DFT results

1. MnFeCo2 (Fm-3m): r2SCAN, from the optical spectrum plasma energy of the free electrons 3.36 eV
2. Dy5Ni2In4 (Pbam, No. 55): r2SCAN+rVV10, from the optical spectrum plasma energy of the free electrons 2.90 eV
3. L10 CrPt (P4/mmm): r2SCAN, from the optical spectrum plasma energy of the free electrons 4.87 eV
4. Pd7Se2 (P21/c, No. 14): r2SCAN, from the optical spectrum plasma energy of the free electrons 2.44 eV